DFT results

crystal, space group, functional, result
Sr3SnBr8, "C222, orthorhombic", r2SCAN+rVV10, mean Sr Bader volume 19.5 Å^3; mean Sn Bader volume 23.7 Å^3; mean Br Bader volume 44.9 Å^3
NpTaO6, "C2/m, monoclinic", r²SCAN, mean Np Bader volume 13.3 Å^3; mean Ta Bader volume 9.1 Å^3; mean O Bader volume 15.7 Å^3
ZrSnF6, "Fm-3m, cubic", r²SCAN, mean Zr Bader volume 9.9 Å^3; mean Sn Bader volume 20.7 Å^3; mean F Bader volume 17.8 Å^3
NbW3Be8, "P3m1, trigonal", r²SCAN, mean Nb Bader volume 14.2 Å^3; mean W Bader volume 21.9 Å^3; mean Be Bader volume 6.0 Å^3
C2H8Ag2ClN5O3S2, "P-1, triclinic", r2SCAN+rVV10, mean Ag Bader volume 21.7 Å^3; mean C Bader volume 6.2 Å^3; mean O Bader volume 15.5 Å^3; mean N Bader volume 13.5 Å^3; mean H Bader volume 2.8 Å^3; mean S Bader volume 24.4 Å^3
CmCO, "C2/m, monoclinic", r²SCAN, Bader basin volume averaged over Cm sites 17.7 Å^3; mean C Bader volume 15.0 Å^3; mean O Bader volume 13.6 Å^3
Tl2GeSe3, P-1, r2SCAN+rVV10, mean Tl Bader volume 31.0 Å^3; mean Ge Bader volume 15.2 Å^3; mean Se Bader volume 32.3 Å^3
TaRuPtCu, F-43m, r²SCAN, mean Ta Bader volume 12.2 Å^3; mean Ru Bader volume 16.3 Å^3; mean Pt Bader volume 18.9 Å^3; mean Cu Bader volume 10.8 Å^3
Y4BiSeS2, "P2/m, monoclinic", r²SCAN, mean Y Bader volume 16.2 Å^3; mean Bi Bader volume 40.2 Å^3; mean Se Bader volume 32.8 Å^3; mean S Bader volume 28.4 Å^3
FeBeSi, "I4mm, tetragonal", r²SCAN, mean Fe Bader volume 14.0 Å^3; mean Be Bader volume 1.9 Å^3; mean Si Bader volume 12.7 Å^3
Y2Ta4Zn3N3, "C2/c, monoclinic", r²SCAN, mean Y Bader volume 14.6 Å^3; mean Ta Bader volume 15.3 Å^3; mean Zn Bader volume 19.0 Å^3; mean N Bader volume 11.0 Å^3
Cr2F7, "Imma, orthorhombic", r2SCAN+U, mean Cr Bader volume 7.0 Å^3; mean F Bader volume 14.1 Å^3
Rb2PbGeBr6, "P2_1/c, monoclinic", r2SCAN+rVV10, mean Rb Bader volume 29.0 Å^3; mean Pb Bader volume 24.8 Å^3; mean Ge Bader volume 17.4 Å^3; mean Br Bader volume 40.4 Å^3
U2Co2In, "P4/mbm, tetragonal", r²SCAN, mean U Bader volume 20.6 Å^3; mean Co Bader volume 15.6 Å^3; mean In Bader volume 21.3 Å^3
Rb2TlZnCl5, I4/mcm, r2SCAN+rVV10, mean Rb Bader volume 25.9 Å^3; mean Tl Bader volume 33.3 Å^3; mean Zn Bader volume 12.1 Å^3; mean Cl Bader volume 32.2 Å^3
Y4Si2C, "C2/m, monoclinic", r²SCAN, mean Y Bader volume 17.9 Å^3; mean Si Bader volume 30.6 Å^3; mean C Bader volume 20.9 Å^3
FeRhGe2, Pmc21, r²SCAN, mean Fe Bader volume 12.1 Å^3; mean Rh Bader volume 16.6 Å^3; mean Ge Bader volume 15.3 Å^3
CrTeSe, "P3m1, trigonal", r2SCAN+rVV10, mean Cr Bader volume 11.0 Å^3; mean Te Bader volume 31.8 Å^3; mean Se Bader volume 27.1 Å^3
PdCu4Au, "F-43m, cubic", r²SCAN, mean Pd Bader volume 16.2 Å^3; mean Cu Bader volume 10.9 Å^3; mean Au Bader volume 18.4 Å^3
LiSH·H2O, "C2/m, monoclinic", r2SCAN+rVV10, mean Li Bader volume 3.5 Å^3; mean O Bader volume 20.4 Å^3; mean H Bader volume 3.6 Å^3; mean S Bader volume 33.8 Å^3
SrCuSbOSe2, "P2_1/m, monoclinic", r²SCAN, mean Sr Bader volume 18.0 Å^3; mean Cu Bader volume 14.1 Å^3; mean Sb Bader volume 21.5 Å^3; mean O Bader volume 15.2 Å^3; mean Se Bader volume 29.3 Å^3
C8H6MoO3, "P2_1/c, monoclinic", r2SCAN+rVV10, mean Mo Bader volume 13.9 Å^3; mean H Bader volume 6.6 Å^3; mean C Bader volume 11.3 Å^3; mean O Bader volume 19.7 Å^3
La2ScPt4Zn3, "P-4m2, tetragonal", r²SCAN, mean La Bader volume 21.5 Å^3; mean Sc Bader volume 11.3 Å^3; mean Pt Bader volume 25.4 Å^3; mean Zn Bader volume 14.3 Å^3
MgCrCl4, C2/c, r2SCAN+U+rVV10, mean Mg Bader volume 5.5 Å^3; mean Cr Bader volume 11.5 Å^3; mean Cl Bader volume 29.1 Å^3